Simulation summary

## cubic TiZr (Pm-3m), in the ZrRh lattice
DFT-PBE results
remark: without LO-TO splitting
highest phonon wavenumber at q = 0 (without LO–TO splitting): 230 cm^-1

## orthorhombic Sn₂GeSiO₈ (Cmmm), (010) plane strained biaxially by -1.5%
DFT-PBEsol results
remark: without LO-TO splitting
highest phonon wavenumber at q = 0 (without LO–TO splitting): 837 cm^-1

## Ta2WC3 (I4/mmm)
PET-OMat-S (machine-learned potential) results
remark: without LO-TO splitting
highest phonon wavenumber at q = 0 (without LO–TO splitting): 658 cm^-1

## rhombohedral Sn₂Pb₂S₃Se (R3m)
PET-MAD-S 1.6 (machine-learned potential) results
remark: without LO-TO splitting
highest phonon wavenumber at q = 0 (without LO–TO splitting): 241 cm^-1